{"compound": "La4Ag3Au2", "space_group": "P-3m1, no. 164", "method": "DFT (r2SCAN)", "calculated band gap [eV]": 0.00}